First-principles data

1. ferroelectric orthorhombic hafnia, defect pair of Zr at the Hf position and Y at the Hf position, charge 0, spin 1/2, about C1 symmetry, nucleus: O with 2 Hf at 2.02 to 2.13 Å and 1 Y at 2.43 Å, 2.35 Å from the atom with the most spin: DFT-HSE06 (remark: the electron may be partly the host's own) isotropic hyperfine interaction with the oxygen-17 nucleus -41.4 MHz, anisotropic ¹⁷O hyperfine coupling constant b (A∥ = a + 2b) -58.0 MHz, ¹⁷O quadrupolar coupling constant CQ -5.95 MHz, ηQ 0.50, N↑ − N↓ in the atom's Voronoi cell 0.359 electrons, net s-electron spin within the atom's projector augmented-wave sphere 0.008 electrons
2. corundum (aluminum oxide), defect pair of F at the O position and C at the Al position, charge +1, spin 1/2, about C1 symmetry, nucleus: O with 1 C at 1.39 Å and 3 Al at 1.97 to 2.16 Å, 1.39 Å from the atom with the most spin: r2SCAN on HSE06 geometries (remark: in a test radical the isotropic part was over 25% off the all-electron value) isotropic hyperfine interaction with the oxygen-17 nucleus -22.5 MHz, anisotropic ¹⁷O hyperfine coupling constant b (A∥ = a + 2b) -14.0 MHz